DFT results

Y2MgRu in P4/mmm, No. 123 | DFT-r2SCAN | reflectance (450 nm): 52 % | reflectance (550 nm): 57 % | reflectance (633 nm): 53 % | reflectance (650 nm): 52 %
C14H9MnO7 in P-1, No. 2 | r2SCAN+rVV10 | electrons per atom (filled shells, O 2p): 4.4 | band centre from the valence band top (filled shells, O 2p): -5.28 eV
Ti6NiAl2 in P-62m | DFT-r2SCAN | colour CIELAB (L*): 78 | colour CIELAB (a*): 1 | colour CIELAB (b*): 2 | colour CIELAB (C*): 2
C9H18N2O3S in P-1, No. 2 | DFT-HSE06 | calculated least direct gap: 5.90 eV | calculated band gap with spin-orbit coupling: 5.88 eV
Ba4SbAsBr2 in P2/m, No. 10 | r2SCAN+rVV10 | electron mass (at 18° from the normal to the bc plane): 0.43 m_e | electron mass (along b): 0.44 m_e | electron mass (at 18° from c): 0.48 m_e
K2LiCu2Cl6 in C2/m, No. 12 | r2SCAN+U+rVV10 | magnetisation: 0.044 T | spin polarisation at Fermi level: -100 %
La8RuSn2 in C2/m, No. 12 | DFT-r2SCAN | absorption of a small sphere in water (400 to 700 nm): 14 μm²/μm³ | absorption of a small sphere in water (700 to 1350 nm): 5.0 μm²/μm³
Ba2InMoO6 in I4/mmm, No. 139 | r2SCAN+U | quadrupole coupling size (In): 88.0 MHz | highest NQR line (In): 14.7 MHz | field gradient Vzz (Mo): 5.76 ×10²¹ V/m² | field gradient's asymmetry (Mo): 0.00 | quadrupole coupling size (Mo): 3.06 MHz | highest NQR line (Mo): 0.919 MHz
Li4MnTiW2O12 in P1, No. 1 | r2SCAN+U | magnetic moment: 0.00 μB/atom
Sc3AuSi3 in C2/m, No. 12 | DFT-r2SCAN | interband ε2 (0.5 eV): 67 | interband ε2 (0.75 eV): 51 | interband ε2 (1 eV): 27 | interband ε2 (1.25 eV): 16 | interband ε2 (1.5 eV): 15 | interband ε2 (2 eV): 17
BaIrGeBi in P4/nmm, No. 129 | r2SCAN+rVV10 | states at Fermi level with spin-orbit coupling: 0.33 per eV per atom
Ba6Nb5S17 in P1, No. 1 | r2SCAN+rVV10 | energy above hull: 24 meV/atom | cohesive energy: 5.31 eV/atom | density: 4.43 g/cm³
Hf2NiPt5 in Pbam, No. 55 | DFT-r2SCAN | mean Bader basin volume (Hf): 11.4 Å³ | mean Bader basin volume (Ni): 11.8 Å³ | mean Bader basin volume (Pt): 18.0 Å³
LaCuGa4 in Cmcm, No. 63 | DFT-r2SCAN | permittivity at 633 nm (ε1): -13 | permittivity at 633 nm (ε2): 26
Fe2TiO4 in P21, No. 4 | r2SCAN+U | energy above hull: 45 meV/atom | density: 4.95 g/cm³ [measured: Fe2TiO4 (ulvöspinel, Fd-3m): density 4.8 g/cm³]
LiRaRhF6 in P312, No. 149 | DFT-r2SCAN | field gradient Vzz (Rh): 0.37 ×10²¹ V/m² | field gradient's asymmetry (Rh): 0.00 | field gradient Vzz (F): 13.5 ×10²¹ V/m² | field gradient's asymmetry (F): 0.14
NbIr5Al4 in P4/mmm, No. 123, Ir-193 Mossbauer data | DFT-r2SCAN | mean isomer shift against Ir metal: -0.07 mm/s
V3TeCl7 in P3m1, No. 156 | r2SCAN+U+rVV10 | sizes of spin moments (with spin-orbit coupling, V): 1.82 μB
fluorite UO2 | DFT-HSE06 | sizes of the largest moments within atomic spheres (U): 1.72 μB [measured: ordered moment 1.8 μB (for U, neutron diffraction)]
ordered Zr0.5Ti0.5Co in Cmcm, No. 63 | DFT-r2SCAN | field gradient Vzz (Zr): -0.51 ×10²¹ V/m² | field gradient's asymmetry (Zr): 0.24 | quadrupole coupling size (Zr): 2.19 MHz | highest NQR line (Zr): 0.648 MHz | field gradient Vzz (Ti): -0.34 ×10²¹ V/m² | field gradient's asymmetry (Ti): 0.64
FrZnCmTe3 in Cmcm, No. 63 | r2SCAN+rVV10 | volume: 37.3 Å³/atom
Mn5Ga2Si in I4/mmm, No. 139 | DFT-r2SCAN | plasma frequency: 4.25 eV | rms Fermi velocity: 4.49 ×10⁵ m/s | resistivity times mean free path: 13.0 ×10⁻¹⁶ Ω m² | lowest plasma frequency: 3.92 eV | highest plasma frequency: 4.84 eV | resistivity times mean free path along best axis: 11.3 ×10⁻¹⁶ Ω m²
Cr3SnN in P-4m2, No. 115 | DFT-r2SCAN | log moment slope with log volume: 0.90 | hydrostatic bulk modulus: 115 GPa
GeB4O7 in Pmn21, No. 31 | DFT-r2SCAN | nearest neighbours (B–O): 1.39 Å | nearest neighbours (Ge–O): 2.06 Å